r2SCAN+rVV10 predicts that Mn_5/ML-MoS2 (ML = monolayer) (lowest heaped or upright form) has a r_min(Mn-Mn) within the cluster of 2.57 Å, a shortest interatomic distance to S in the surface of 2.31 Å, a sum of the Bader charges of the cluster atoms of 2.13 e, a μ_spin(cluster), Hirshfeld of 3.3 μ_B and an adhesion energy from a single-point free-cluster reference at the supported geometry (positive if bound) of 3.65 eV.
PBEsol gives a 5-atom Mn cluster on bare Ti-terminated TiN(111) (lowest flat-lying form) (remark: the slab's magnetism may be an artefact) a r_min(Mn-Mn) within the cluster of 2.28 Å, a shortest interatomic distance to Ti in the surface of 2.40 Å, a sum of the Bader charges of the cluster atoms of -1.99 e, a μ_spin(cluster), Hirshfeld of 13.1 μ_B and an adhesion energy from a single-point free-cluster reference at the supported geometry (positive if bound) of 12.62 eV.
r2SCAN+rVV10 gives Mn_3 cluster on the clean GaN(10-10) surface (lowest flat-lying form) a r_min(Mn-Mn) within the cluster of 2.89 Å, a shortest interatomic distance to N in the surface of 2.02 Å, a sum of the Bader charges of the cluster atoms of 1.43 e, a μ_spin(cluster), Hirshfeld of 5.0 μ_B and an adhesion energy from a single-point free-cluster reference at the supported geometry (positive if bound) of 6.62 eV.
r2SCAN+rVV10 gives a 4-atom Mn cluster on Ru(0001) (lowest flat-lying form) a r_min(Mn-Mn) within the cluster of 2.83 Å, a shortest interatomic distance to Ru in the surface of 2.52 Å, a sum of the Bader charges of the cluster atoms of 1.78 e, a μ_spin(cluster), Hirshfeld of 0.0 μ_B and an adhesion energy from a single-point free-cluster reference at the supported geometry (positive if bound) of 11.58 eV.
r2SCAN+rVV10 gives Mn_5/ML-WS2 (ML = monolayer) (lowest heaped or upright form) a r_min(Mn-Mn) within the cluster of 2.50 Å, a shortest interatomic distance to S in the surface of 2.22 Å, a sum of the Bader charges of the cluster atoms of 1.81 e, a μ_spin(cluster), Hirshfeld of 1.8 μ_B and an adhesion energy from a single-point free-cluster reference at the supported geometry (positive if bound) of 2.64 eV.